Calculated properties

compound  space group  case  method  formation energy [eV/atom]
Ni₇Si₄  No. 187  -  MACE-MPA-0 (machine-learned potential)  -0.47
Cu₂RhNiAl₄  No. 25  -  r²SCAN  -0.58
Co₂AgPd  No. 187  2 + 2 superlattice  PET-OMat-S (machine-learned potential)  0.27
AlInPBr  Pm  4 + 4 superlattice  PBEsol  -0.27